Computed values

Calculations on the recoil ejection of H from the surface of amorphous SiO2 with 4.1 Si-CH3 per nm² (kick along the outward normal to the H atom, which has 1 H-C bond to the surface and is outermost, 1.45 nm² cell at 0 K) with r²SCAN (remark: a learned potential made the glass) yield a length of its H-C bond to the surface (before the kick) of 1.09 Å, a Bader charge of the kicked H (before the kick) of 0.05 e and a mean Bader charge of the C bonded to it (before the kick) of -0.78 e.